{"compound": "Cu2O(111) (clean surface)", "system": "surface Cu atom (bonded to H and O; 1.0 Å below the adsorbate-free surface's top heavy atom; one of 2 alike) beside reacted SiH4 (split into SiH3 (on Cu and O) and H (on Cu)), at a coverage of 0.81/nm²", "method": "r2SCAN+rVV10", "remark": "another termination may be more stable; the surface is metastable, as it has a lower form; includes a rearrangement of the slab; other products may be lower", "bond length Cu-H [Å]": 1.72, "bond length Cu-O [Å]": 1.90}